Computed values

Within DFT-PBE, As3 Ga4 P1 in #38 (+3.6% [100] uniaxial strain) is found to have an energy relative to the unstrained cell of 9.294 meV/atom and a uniaxial stress, positive in tension of 3.568 GPa.